DFT results

Calculations on NbTeF2 (space group P4/mmm) ((001)-plane biaxial strain: +2.4%) with GGA-PBEsol yield a lowest optical phonon at the zone centre (negative if imaginary) of 69.35 cm⁻¹. Calculations on the titanium molybdenum sulfide TiMoS4 (space group P-6m2) with PBE+D3(BJ) yield a lowest optical phonon at the zone centre (negative if imaginary) of 34.06 cm⁻¹. With rSCAN, we obtain for the magnesium tin oxide Mg3SnO (space group Pm-3m) (remark: doubtful: it includes the strain energy of another functional's geometry) a formation energy of -1.2 eV per atom. With GGA-PBEsol, we obtain for LaFe4P12 (space group Im-3) (+2.25% biaxial strain in the (001) plane, other dimensions held) an energy relative to the unstrained cell of 17.80 meV/atom and a mean in-plane stress, positive in tension of 8.737 GPa. Calculations on a sheet of tungsten molybdenum telluride WMoTe4 with r²SCAN+SOC yield an electron affinity of 3.8 eV. With GGA-PBEsol, we obtain for rock-salt AgCl a formation energy of -0.6 eV per atom. As measured, it has a formation enthalpy of -127 kJ/mol (298.15 K). Calculations on intermetallic Ta3Al5 (space group P4/mmm) with GGA-PBE yield a density of 8.554 g/cm³, a mean distance to the nearest neighbour of 2.810 Å, a lattice constant a of 3.975 Å, a lattice constant c of 8.328 Å and a mean distance from the Ta site to its 12 nearest neighbours of 2.855 Å. Calculations on intermetallic Mg2AuAg (space group Fm-3m) ((111)-plane biaxial strain: -3%) with EAM (force field) yield a volume of 19 Å³ per atom. With r²SCAN, we obtain for 2H-WSe2 (space group P6_3/mmc) ((0001)-plane biaxial strain: +0.5%) a theoretical band gap of 1.0 eV. As measured, unstrained WSe2 (layer-type, P63/mmc) has a band gap of 1.2 eV. With LDA, we obtain for beta-SnSe (space group Cmcm) ((010)-plane biaxial strain: +2%) an energy relative to the unstrained cell of 7.571 meV/atom and a mean in-plane stress, positive in tension of 2.493 GPa. Calculations on a sheet of molybdenum sulfide MoS2 (+1.5% in-plane biaxial strain) with MACE-MPA-0 (machine-learned potential) yield an energy relative to the unstrained cell of 7.863 meV/atom and a mean in-plane stress, positive in tension of 2.706 N/m. With PET-OMat-S+D3(BJ) (machine-learned potential), we obtain for the cadmium zinc selenide CdZnSe2 (space group P-4m2) a volume of 26 Å³ per atom. Calculations on Cd4SSe2Te (space group Pm) (+1% biaxial strain in the (001) plane) with LDA (remark: doubtful: the gap is so narrow that the bands may be crossed or inverted) yield a theoretical smallest direct gap of 0.143 eV. Calculations on the tantalum niobium phosphide TaNbP2 (space group Imm2) with GGA-PBE yield an energy relative to the Pmm2 order with 25% unlike pairs of -1.002 meV/atom. With LDA, we obtain for the lead calcium tin oxide PbCaSn2O6 (space group I-42m) a theoretical band gap of 1.6 eV. Calculations on willemite-II Si3N4 (space group I-43d) with GGA-PBEsol yield a density of 3.435 g/cm³, a mean distance to the nearest neighbour of 1.752 Å, a lattice constant a of 6.474 Å and a mean distance from the Si site to its 4 nearest neighbours of 1.752 Å. Experiment gives Si3N4 (β, P63/m) a density of 3.202 g/cm³ (polycrystal). With LDA, we obtain for rock-salt YN (space group Fm-3m) (remark: without LO-TO splitting) a highest zone-center phonon of 188 cm⁻¹. With PET-OMat-S+D3(BJ) (machine-learned potential), we obtain for the potassium lithium gallium oxide K2Li3GaO4 (space group P2_1/c) ((001)-plane biaxial strain: -1.6%) an energy relative to the unstrained cell of 2.595 meV/atom and a mean in-plane stress, positive in tension of -2.221 GPa. With GGA-PBEsol, we obtain for cubic PbTiO3 (space group Pm-3m) (started as Pm-3m) a lattice constant a of 3.917 Å, a density of 8.374 g/cm³, a mean distance to the nearest neighbour of 2.121 Å and a shortest distance from Pb to another atom of 2.770 Å. Measurements on it find a = 3.96 Å (cubic perovskite). Measurements on PbTiO3 (P4mm) find a density of 7.9 g/cm³ (single crystal). With r²SCAN, we obtain for the sodium oxide Na2O (space group Pn-3m) (remark: doubtful) a hole mass (harmonic mean over directions) of 1.111 m_e. With PBE+D3(BJ), we obtain for romarchite (SnO) ((001)-plane biaxial strain: -1.6%) a strain normal to the (001) plane of 1.034 %. With r²SCAN, we obtain for the cesium bismuth rhenium oxide CsBiRe2O8 (space group P-3m1) ((0001)-plane biaxial strain: -3%) a lattice constant a of 5.737 Å, a lattice constant c of 9.046 Å, a density of 5.424 g/cm³, a mean distance to the nearest neighbour of 1.940 Å, a shortest distance from O to its first shell of neighbours of 1.747 Å and a longest distance from O to its first shell of neighbours of 1.776 Å. Calculations on the tin arsenide Sn3As4 (space group P6_3/m) with LDA yield a volume of 31 Å³ per atom. With SevenNet-0 (machine-learned potential), we obtain for GeZr2O6 (space group C222) a bulk modulus of 77 GPa.